DFT results

gaseous W(CO)4(PF3)⁺ (doublet, cation of: tetracarbonyl(trifluorophosphine)tungsten) was studied in ωB97X-D3(BJ), where its minimum W–C distance between central atom and ligand equals 2.001 Å, its longest W(center)–C(ligand) distance equals 2.112 Å, its R_W–P equals 2.410 Å, its smallest carbon–tungsten–carbon angle equals 85 degrees, its largest C–W–C bond angle equals 178 degrees and its smallest C–W–P bond angle equals 85 degrees. Within rev-vdW-DF2//r²SCAN+rVV10, the reaction Ru(tmm)(CO)3 → Ru(tmm)(CO)2* + CO (Ru(tmm)(CO)3 = tricarbonyl(trimethylenemethane)ruthenium) at a full inhibitor layer of (dimethylamino)trimethylsilane (bound by SiMe3(NMe2) + H* → SiC3H9* + C2H7N; 3.9 per nm²) on amorphous Ta2O5 with 4.7 OH per nm² (1.27 nm² cell) (remark: not checked against measurements; from a constrained structure, not a true saddle; one patch of a glass that a learned potential made; the slab has a lower form) is found to have a TS energy relative to separated reactants of 5.77 eV, an activation energy from the adsorbed state of 6.25 eV and a change in transition-state energy due to the inhibitor (inhibited − uninhibited, most favorable site on each) of 4.88 eV. Within HSE06, Cu in an interstitial position (Cu_i) in tetragonal PbTiO3 (P4mm) is found to have a distance between Cu and its nearest neighbor O in the +3 charge state of 1.81 Å, a distance between Cu and its nearest neighbor O in the +2 charge state of 1.91 Å and a distance between Cu and its nearest neighbor O in the +1 charge state of 2.06 Å. gaseous RuS (name: ruthenium monosulfide) was studied in ωB97M-V//ωB97X-D3(BJ), where its Ru 5s contribution to the orbital occupied by the extra electron at the optimized anion geometry equals 58 %, its Ru 4d contribution to the orbital occupied by the extra electron at the optimized anion geometry equals 33 %, its S 3p contribution to the orbital occupied by the extra electron at the optimized anion geometry equals 7 % and its r_rms of the extra electron's orbital in the relaxed anion equals 1.9 Å. The reaction Si-N + HF → Si-F + H-N of one molecule with one Si-N bond in amorphous SiOCN with 11% H (modelled as Si40O40N18C10H14) (at one 1.73 Å bond picked for a low transition state, with the attacked Si bonded to 2 O, 1 N and 1 C, and the leaving N to 3 Si at angles of 107° and 135° to the bond) was studied in r²SCAN on r²SCAN+rVV10 geometries (remark: not checked against measurements; the glass is a bond-switching model), where its pre-reactive complex energy relative to the separated reactants (free molecule and empty glass) equals -0.50 eV. Within PBEsol, a 3-atom W cluster on the bare GaN(10-10) surface (lowest form found, unreacted with the surface) (remark: the same calculation in r2SCAN+rVV10 missed its lab check) is found to have an island binding energy per atom with respect to well-separated adatoms (> 0 if bound) of 1.06 eV, a per-atom energy with the bulk metal as zero of 3.16 eV and a binding energy per atom relative to free atoms (positive = bound) of 5.98 eV. Sc in place of Hf at the 180° domain wall on (100) in polar orthorhombic (Pca21) HfO2 (with the tetragonal pattern kept and the polar layers in register, charge -1, defect at (0, 0, 0) of the non-polar parent's cell, one defect per 51 Å² of wall) was studied in r²SCAN+rVV10 (remark: not checked against measurements; the fixed cell favours places midway through a step; uncorrected for its images' field, which can attract the wall), where its domain-wall binding energy of the defect (positive = bound) equals 0.016 eV. Within transition-state theory on ωB97M-V//r²SCAN+rVV10, butylamine adsorbed on a-SiO2 with a surface OH coverage of 4.1 per nm² (1.45 nm² cell) (remark: not checked against measurements; one patch of a glass that a learned potential made; the slab has a lower form) is found to have an Arrhenius Ea for molecular desorption at 250 °C of 1.17 eV, a log10 of the molecular desorption rate constant in s⁻¹ at 150 °C of 4.3, a log10 of the molecular desorption rate constant in s⁻¹ at 250 °C of 7.0, a log10 of the molecular desorption rate constant in s⁻¹ at 350 °C of 8.8 and a log10 of the molecular desorption rate constant in s⁻¹ at 450 °C of 10.1. the fcc Rh Σ25(534)[11-2] STGB was studied in r²SCAN (remark: not checked against measurements), where its work of separation per unit area equals 3.72 J m⁻². the breaking of the Si-Si bond in SiH2-SiH2 by OH⁻ in water (amorphous silicon modeled as the ring SiH2(SiH2)3) (3 further explicit waters, etchant at 1 mol/L, direct path with no adduct) was studied in r²SCAN-D4/SMD//B3LYP-D4 (remark: this method missed its lab check), where its Gibbs free energy of the reactant complex relative to the separated reactants at 25 °C equals 31.2 kJ/mol, its Gibbs free energy of the first transition state (Si-O bond formation and Si-Si bond cleavage) relative to the separated reactants at 25 °C equals 50.3 kJ/mol, its relative Gibbs energy ΔG of the intermediate (bond cleaved, incoming group bound to the central atom, 25 °C, separated reactants as zero) equals -21.9 kJ/mol, its ΔG(separated reactants → TS2) at 25 °C (H transfer) equals -18.6 kJ/mol and its product-complex free energy at 25 °C, referenced to the free reactants equals -117.7 kJ/mol. Within ωB97X-D3(BJ), the gas-phase ligand exchange Nb(CH3O)5 + SiH2Cl2 → Nb(CH3O)4Cl + SiH2ClOCH3 is found to have a bond length r(Nb–O) (reactant 1, reacting bond) of 1.90 Å, a Nb-O Mayer BO (reacting bond, reactant 1) of 0.96, a q_Hirshfeld(Nb) in the first reactant of 1.00 e, a length of the silicon–chlorine bond that reacts in the second reactant of 2.04 Å, a Mayer bond index for the Si-Cl bond that reacts in the second reactant of 1.18 and a Hirshfeld charge on Si in the second reactant of 0.35 e. Within PBEsol on rescaled r²SCAN geometries, the H-O pair (interstitial H and interstitial O) in Cu (Fm-3m) (108-site supercell, 5.08 Å apart, sharing no host neighbours, H beside 6 Cu, O beside 6 Cu) (remark: not checked against measurements) is found to have an E_bind (> 0 attractive, < 0 repulsive) of -0.005 eV.